DFT results

Crystal, Symmetry, Method, Result
Na4Li8Sn3Sb, R3m, r²SCAN, net magnetic moment 0.0 μB/atom
ZnGa2GeN4, Pmn21, "r2SCAN, from the elastic constants", longitudinal sound speed of a polycrystal 7.43 km/s; shear sound speed of a polycrystal 4.23 km/s; Debye temperature from the elastic constants 621 K
LiTaI6, R-3, HSE, calculated band gap 1.4 eV
Ba11InSb2As7, Iba2, r2SCAN+rVV10, density 5.43 g/cm³; energy above competing phases -3 meV/atom; cohesive energy 3.90 eV/atom